Computed values

Q: What does DFT-r2SCAN give for AlN (space group P6₃mc, No. 186) (wurtzite structure, under a constant hydrostatic pressure of 8 GPa, in shear on (0001) along [1-100], other stresses relaxed, stress and strain counted from the hydrostatic state)?
A: The lowest phonon frequency on a small supercell's q-grid at shear strain γ = 24.5% (zone-center acoustic modes omitted, negative for an unstable mode) is 3.14 THz.

Q: What does rev-vdW-DF2//r²SCAN+rVV10 give for SiMe3(NHSiMe3) adsorbed on Ge(100)-(2×1), with one H on each dimer atom (coverage 0.78 per nm², intact) (remark: not checked against measurements)?
A: The E_slab+ads − E_slab − E_ads,free is -0.45 eV.

Task: estimate the harmonic transition-state theory on optB88-vdW//rev-vdW-DF2 result for the reaction Rh(CH2CHCH2)(CO)* → Rh(CO)* + CH2CHCH2* on Rh(211) (remark: the same calculation in rev-vdW-DF2 missed its lab check on barriers; no saddle, and the path may rise further).
Answer: log10 k_fwd (s⁻¹) at 200 °C 12.3, log10 k_fwd (s⁻¹) at 300 °C 12.3, log10 k_fwd (s⁻¹) at 400 °C 12.3 and lg(k_rev/s⁻¹) at 300 °C, site-normalised, unit coverages 10.9

Q: What does r²SCAN+rVV10 give for one triplet O2 molecule in densified SiO₂ glass (at one cell's bottleneck, in a ring of 9 Si and 9 O atoms, centred 2.08 Å from the nearest atom of the undisturbed glass, closest contact O to O 2.34 Å) (remark: not checked against measurements; the glass is a bond-switching model; the search can miss sites where the gas takes an electron or reacts; a lower path may be missing)?
A: The bottleneck energy of the easiest permeation path through the glass, relative to the permeant in vacuum is 1.50 eV, the E_a for diffusion (highest transition state on the easiest route through the glass vs. the most stable site) is 1.62 eV and the zero-point energy correction to the permeation barrier is 0.06 eV.

Task: estimate the r²SCAN+rVV10 result for the reaction Ru(EtCp)* + H2 → RuH(EtCp)* + H* (with that H on an atom that held the fragment) on hydroxylated monoclinic ZrO2(-111), with 4.5 bridging OH per nm², carrying the product of O-H* + Ru(EtCp)2 → O-Ru(EtCp)* + EtCpH (1.33 nm² cell) (remark: the precursor's own reaction is doubtful).
Answer: H–O separation at the saddle point for the bond that forms 1.26 Å, Ru–H separation at the saddle point for the bond that forms 1.73 Å, H-H distance at the transition state, for a bond that the reaction breaks 1.04 Å and lower limit of the transition-state imaginary frequency 975 cm⁻¹

Q: What does ωB97X-D3(BJ) give for the first-order saddle point along the gas-phase abstraction path from SiHCl₃ + NH₂ to SiCl₃ + NH₃ (doublet path)?
A: The d(Si–H) of the breaking bond is 1.58 Å, the Mayer bond order for the Si-H bond being cleaved is 0.74, the forming N–H bond length is 1.47 Å and the Mayer bond order of the forming N-H bond is 0.29.

Q: What does a collision-limit estimate on ωB97M-V//PBE0-D3(BJ) give for the gas-phase reaction ReCp(CO)2(py) → ReCp(CO)(py) + CO (py: pyridine) (remark: not checked against measurements; a ground state's spin is unsure)?
A: The upper-limit estimate of log10(k_∞ / s⁻¹) at T = 200 °C is -11.2, the upper-limit estimate of log10(k_∞ / s⁻¹) at T = 300 °C is -6.0 and the upper-limit estimate of log10(k_∞ / s⁻¹) at T = 400 °C is -2.4.

Q: What does r²SCAN+rVV10 give for one In atom on free-standing monolayer 1H-MoSe2 with a vacancy of one Mo and three of its Se neighbours (cut from the upper face) (where it lands from above) (remark: this method missed its lab check)?
A: The height above the mid-plane of the sheet is 2.65 Å.

Q: What does transition-state theory on optB88-vdW//r²SCAN+rVV10 give for the reaction [C2H5O]* + Ru(EtCp)2 → EtCp* + [C2H5O]Ru(EtCp) (Ru(EtCp)2 = bis(ethylcyclopentadienyl)ruthenium) at a full inhibitor layer of ethanol (bound by EtOH + OH* → C2H5O* + H2O; 5.4 per nm²) on amorphous Al2O3 with 7.2 OH per nm² (1.11 nm² cell, gas at 10 Pa) (remark: not checked against measurements; from a constrained structure, not a true saddle; one patch of a glass that a learned potential made; the slab has a lower form; with estimated vibrations)?
A: The base-10 logarithm of the unimolecular rate constant from the adsorbed state in s⁻¹ at 250 °C is -33.1.

Task: estimate the RPBE on r²SCAN geometries result for the recoil ejection of SiF from the surface of Si(100)-(2×1), with one H on each dimer atom, then modified (H replaced by F: 0.8 per nm²) (kick along the outward normal to the group SiF as a whole, which has 3 Si-Si bonds to the surface and whose Si lies 1.51 Å below the highest atom, 1.18 nm² cell at 0 K) (remark: the same calculation in r2SCAN missed its lab check on differences between elements' cohesive energies).
Answer: frozen-geometry removal energy E_rem of neutral SiF 5.70 eV

Q: What does PBE0-D3(BJ) give for the gas-phase reaction OsO3 → OsO2 + O (remark: not checked against measurements)?
A: The BDE_298 is 578.0 kJ/mol and the reaction entropy at 298 K and 1 bar is 155 J/(mol K).

Task: estimate the harmonic transition-state theory on rev-vdW-DF2 result for cyclo[CH(SiCl₃)CHCHCHCH](ads) → cyclo[CH(SiCl₂)CHCHCHCH](ads) + Cl(ads) over Si-terminated NbSi₂ (10-12) (remark: this method missed its lab check on barriers; the surface itself rearranges).
Answer: log10 k_fwd (s⁻¹) at 200 °C -0.8, log10 k_fwd (s⁻¹) at 300 °C 1.7, log10 k_fwd (s⁻¹) at 400 °C 3.4, lg(k_rev/s⁻¹) at 300 °C, site-normalised, unit coverages -6.3 and log10 of the probability of reaction per surface impingement from the gas at 300 °C -5.8

Task: estimate the ωB97M-V/SMD//B3LYP-D4 result for the oxidation of the Si–Ge bond in the SiGe cluster model SiHF₂-GeH₃ by H₂O₂ in aqueous solution (3 further explicit waters, etchant at 1 mol/L, multistep oxidation) (remark: this method missed its lab check; ωB97M-V's barriers for Ge and SiGe are far above those from measured etch rates).
Answer: electronic part (gas phase) of the Gibbs activation barrier at 25 °C -23.9 kJ/mol, continuum solvation contribution to the Gibbs energy of activation at 25 °C 32.4 kJ/mol, ZPE contribution to ΔG‡ at 25 °C 0.4 kJ/mol, thermal enthalpy part of the Gibbs energy barrier at 25 °C -1.5 kJ/mol and -TΔS term in the Gibbs free energy barrier at 25 °C 54.7 kJ/mol

Task: estimate the r²SCAN+rVV10 on rescaled rev-vdW-DF2 geometries result for C-substituted TaSi₂(10-12) (Si-terminated, one Si → C, site depth 1.9 Å) (C relaxes off the site) (remark: the same calculation in rev-vdW-DF2 missed its lab check on pure metals).
Answer: energy cost of replacing one silicon atom by carbon, relative to gaseous CH₄ less 2 H₂ and to solid silicon 3.33 eV and energy of segregation from the corresponding site 4.2 Å deep to this site (negative if favorable) -1.18 eV

Task: estimate the HSE06 + Boltzmann transport with a constant mean free path result for Nb₃AsTe₃ (space group P6₃/m, No. 176) (r2SCAN structure) (remark: not checked against measurements).
Answer: transverse orbital magnetoresistance Δρ/ρ at Bλ = 100 T nm (averaged over three axes) 3.4 %, transverse orbital magnetoresistance Δρ/ρ at Bλ = 1000 T nm (averaged over three axes) 98 %, orbital LMR at B × MFP = 100 T nm (mean of three axes) 1.6 % and orbital LMR at B × MFP = 1000 T nm (mean of three axes) 39 %

Task: estimate the RPBE on r²SCAN+rVV10 geometries result for one Ru atom on substrate-free monolayer 1H-MoSe₂ with an isolated O_Se point defect in the top Se sublayer (remark: the same calculation in r2SCAN+rVV10 missed its lab check).
Answer: −ΔE_ads at the most stable site, relative to the free atom 2.10 eV, penetration transition-state energy vs. free atom -0.71 eV, energy at the most stable site relative to an adatom on the pristine sheet -0.20 eV and relative energy of the pass-through transition state (zero: adatom on pristine sheet) 1.19 eV

Task: estimate the r²SCAN-D4/SMD//B3LYP-D4 result for the Si(SiH₃)₃–Br + HF reaction in water (Si–Br cleavage, cluster model of Si following a halogen etch) (3 further explicit waters, etchant at 1 mol/L, associative path) (remark: this method missed its lab check).
Answer: Gibbs energy change ΔG for forming the prereaction complex from the separated reactants at 25 °C 31.7 kJ/mol, first transition-state Gibbs energy referenced to infinitely separated reactants (silicon–fluorine bond formation and 2 hydrogen transfers, 25 °C) 31.0 kJ/mol, Gibbs free energy of the intermediate (adduct) relative to the separated reactants at 25 °C 4.3 kJ/mol and product-complex free energy at 25 °C, referenced to the free reactants -8.0 kJ/mol

Q: What does RPBE//rev-vdW-DF2 give for dissociation of adsorbed CH₃C(CH₃)NCCH₂ into CH₃C(CH₂)NCCH₂* and H* on Si-terminated CoSi₂(111) (remark: not checked against measurements)?
A: The ΔE_rxn (species adsorbed separately) is 0.06 eV.

Q: What does harmonic transition-state theory on rev-vdW-DF2 give for the elementary step CCO* + * → C2* + O* on W(110) (remark: this method missed its lab check on barriers)?
A: The log10 k_fwd (s⁻¹) at 200 °C is 6.6, the log10 k_fwd (s⁻¹) at 300 °C is 7.6, the log10 k_fwd (s⁻¹) at 400 °C is 8.4 and the lg(k_rev/s⁻¹) at 300 °C, site-normalised, unit coverages is -12.1.

Q: What does r²SCAN with HSE06 band edges give for a C interstitial in zincblende GaP (remark: a lower state may be missing; such peaks were too low in GaN)?
A: The peak photon energy emitted if electron capture by the +1 charge state is radiative is 0.53 eV.

Q: What does LAK on r²SCAN geometries give for an In atom (bonded to 4 O; 3.58 Å from the defect) at interstitial H (charge -1; as H on metal; nearest metals Zn at 1.7 Å, In at 1.9 Å, In at 3.4 Å, Zn at 3.5 Å and Ga at 3.5 Å) in low-density a-InGaZnO₄ (ρ = 4.75 g/cm³) (remark: such values missed their lab check, which had only other elements; a learned potential made the glass; usually not the lowest form at this charge; includes a lasting rearrangement of the glass)?
A: The ¹¹⁵In quadrupolar coupling constant C_Q is -296 MHz.

Q: What does PBE0-D3(BJ)//ωB97X-D3(BJ) give for the gas-phase ion-pair formation e⁻ + ReBr → Re⁺ + Br⁻ + e⁻ (remark: not checked against measurements; a ground state's spin is unsure)?
A: The thermochemical threshold at 0 K is 7.13 eV.

Task: estimate the r²SCAN+rVV10 result for the reaction MgCl2* → Mg vacancy + MgCl2(g) at a top Mg atom (originally bonded to 5 F) on MgF₂ surface with (110) orientation (1.58 nm² cell) (remark: not checked against measurements; a state may be metastable).
Answer: desorption energy of the etching product 4.67 eV

Task: estimate the B3LYP-D4/C-PCM result for the first intermediate in the aqueous cleavage of the Ti-O bond of Ti(OH)3-OSi(OH)3 (a cluster model of a silicate of Ti) by F⁻ (3 further explicit waters, etchant at 1 mol/L, a path on which the metal first binds the new group; at this point: with the bond whole and a new group other than water on the metal).
Answer: d(Ti–O) for the bond to the leaving group 1.856 Å, interatomic distance between Ti and F in the new bond 1.843 Å and angle between the newly formed bond and the leaving-group bond 109 deg